| Formula | Symmetry | System | Functional | Remark | Result | measured |
|---|---|---|---|---|---|---|
| η2-AlCu | C2/m | neutral Al-on-Cu antisite (site 1 of 3), 30-atom cell, Al-rich | PBEsol+D3(BJ) | doubtful: it includes the strain energy of another functional's geometry | defect formation enthalpy ΔHf 0.34 eV | - |
| B1 hafnium(IV) carbide | - | (001) face, 4.7 Å thick film | RPBE | - | electron work function 2.94 eV | HfC (Fm-3m): work function 3.3 eV (approximate value) |
| Nb6AlGa | Pm-3 | - | r2SCAN | - | D(E) averaged from about 0.4 eV below to about 0.4 eV above EF 1.176 states/eV per atom | - |
| MgHg2S3 | P3m1, trigonal | (11-20) face, 8.2 Å thick film | WC | doubtful: it includes the strain energy of another functional's geometry | γ_surf 0.34 J/m2 | - |
| monoclinic NiP2 | C2/c | (001) surface, 14.5 Å film | LAK | doubtful: it includes the strain energy of another functional's geometry | γ_surf 1.66 J/m2 | - |
| In4AlP2As3 | R3m | (11-20) surface, 8.5 Å film | PBE+D3(BJ) | - | ionisation energy 5.02 eV | - |
| YNbO4 | P2/c | (001) surface, 5.3 Å film | LDA | - | E_vac − E_CBM 3.33 eV | - |
| ScInN2 | C2/m, monoclinic | (010) face, 6.5 Å thick film | PBE | - | ionisation energy 4.35 eV | - |
| wurtzite zinc monoselenide | - | (11-20) face, 7.9 Å thick film | PBE0@PBE | - | calculated lowest direct bandgap 3.911 eV | bulk ZnSe (wurtzite, P63mc): band gap 2.83 eV (300 K) |
| KO4I | I41/a | neutral I vacancy, 24-atom cell | revPBE+D3(BJ) | doubtful: the moment doesn't fit the electron count, so bands are partly filled on this k-mesh | net magnetic moment of the simulation cell (spin only) 3.232 μB; largest single-site spin moment (m_max) 0.865 μB | - |
| SnGe2O6 | C2/c, monoclinic | bismuth incorporated on the tin sublattice, site fraction 1/4 | r2SCAN | - | substitution energy 2.82 eV | - |
| TaVO5 | Pnma, orthorhombic | tin incorporated on the tantalum sublattice, site fraction 1/4 | SCAN | doubtful: it includes the strain energy of another functional's geometry | substitution energy 6.93 eV | - |
| KHF2 | I4/mcm | - | HSE06@PBE | - | calculated E_gap 9.82 eV | - |
| ScAsSe2Te | R3m, rhombohedral | two-dimensional (2D) nanosheet, 1L nanosheet | PBE+D3(BJ) | doubtful | ionisation energy 6.26 eV | - |
| MgCdHg2Te4 | Pmm2, orthorhombic | - | PBEsol | - | volume per atom 34.5 Å^3/atom | - |
| CaF2-type nickel disilicide | - | - | RPBE | - | D(E) averaged from about 0.4 eV below to about 0.4 eV above EF 0.292 states/eV per atom | - |
| Li2AuAgCd4 | R3m, rhombohedral | neutral lithium-on-silver antisite, 32-atom supercell, elemental reference states | MACE-MPA-0 (machine-learned potential) | - | defect formation enthalpy ΔHf -0.62 eV | - |
| Al4TeSe2S | P3m1 | I substituting for Se (site 2 of 2), 1 in 8 | r2SCAN+D3(BJ) | - | largest single-site spin moment (m_max) 0.048 μB | - |
| SiGeO4 | Pnc2, orthorhombic | neutral silicon-on-germanium antisite, cell size N_atoms = 24 | r2SCAN | - | average nearest-neighbor outward relaxation at the defect site -0.067 angstrom; max. displacement of host atoms 0.081 angstrom | - |
| 1T-titanium(IV) selenide | - | two-dimensional (2D) nanosheet, 1L nanosheet | PBE+D3(BJ) | - | energy of cleavage 0.57 J/m2 | - |
| orthorhombic tridymite (silicon(IV) oxide) | C2221, orthorhombic | (110) face, 13.2 Å thick film | PBEsol | - | E_vac − E_CBM 5.17 eV | SiO2 (phase not stated): electron affinity 0.9 eV |
| Ta2WTiSi4 | Pmm2 | - | r2SCAN | - | unit-cell parameter a 3.011 angstrom; unit cell dimension b 7.881 angstrom; unit-cell parameter c 5.171 angstrom | - |
| Li3Ga2AlO6 | C2/m, monoclinic | - | PBE+D3(BJ) | - | harmonic average of the effective mass of holes over crystal directions 1.565 mₑ | - |
| Ru3Rh | Pmmn | (010) surface, 8.6 Å film | PBE | - | calculated E_gap 0.00 eV | - |